* WSi3C4 (Amm2, #38): MACE-MPA-0 (machine-learned potential) heat of formation 0.06 eV/atom
* BaGeSb (P-6m2, #187): PBEsol+D3(BJ) (remark: doubtful) electronic DOS in a window of about ±0.2 eV centered on the Fermi energy 0.544 states/eV per atom, Fermi-surface average of vF 6.020 10⁵ m/s
* rock-salt HfC (Fm-3m), +1.5% uniaxial strain along [110], other dimensions held: r2SCAN electron-phonon resistivity at 300 K 14.4 uOhm cm; vs experiment: unstrained HfC (rock salt, Fm-3m): resistivity = 45 μΩ cm
* SrYAuSeTe2 (Cmcm): PBEsol bulk modulus B0 49 GPa